Formula & System & Functional & Remark & Net Ir growth per cycle (200 °C) [atoms/nm²] & Net Ir growth per cycle (300 °C) [atoms/nm²] \\
\hline
Ir thermal ALD on Ir(111) with Ir(C$_2$H$_4$)$_2$(acac) as precursor, O$_3$ as first co-reactant and H$_2$ as second co-reactant & doses: 10 Pa for 2 s then 100 Pa for 10 s then 100 Pa for 10 s, with 5 s purges, acac: acetylacetonate & a mean-field microkinetic model on optB88-vdW//rev-vdW-DF2 (worse than guessing on published processes) & this model missed its lab check; the model has no sink for the precursor's carbon, so any that stays limits growth; self-limited growth & 2.2 & 2.7 \\